NbWTi2O8 (Cm) | r²SCAN (remark: doubtful: the cell and its end members may not have kept one structure) | energy of mixing from WTiO4 and NbTiO4 in the Cm structure: -18.87 meV/atom